Within GGA-PBEsol, a (311)-oriented L12 FePd3 surface (film thickness 5.8 Å) is found to have a work function of 4.7 eV.

Within WC, a (110) slab of Ti2TaSn intermetallic [P4/mmm, #123] (film thickness 7.2 Å) is found to have a work function of 4.5 eV.

The (110) surface of Ir3Pt [P4/mmm] (5.8 Å film) was studied in GGA-PBEsol, where its surface formation energy equals 3.0 J/m2.

Within GGA-PBEsol, CoPt2 [Cmcm] is found to have an E_f of -0.1 eV atom⁻¹.